Computed values

According to DFT-PBE, the (1 0 0) face of ScInO₃ in C2/m (5.8 Å film) has an electron affinity χ of 3.91 eV.